Within r2SCAN+rVV10, a shorted metal-ferroelectric-metal structure of Pca2_1 Hf0.5Zr0.5O2(001) with Ta-terminated TaN(111) as top and bottom electrodes (8 cation planes thick, ordered alloy, rock-salt TaN strained to fit the film, abrupt single-domain model, polarization counted from cubic fluorite, with 1 O removed for each outermost cation at its top interface, polarized toward the top interface) (remark: not checked against measurements; an electrode reconstructed; an electrode reconstructed in the reference capacitor; includes any change in the interface's reconstruction) is found to have an uncorrected reaction energy for oxygen loss from the stoichiometric interface, referred to O2 at 0 K of 5.24 eV per O removed.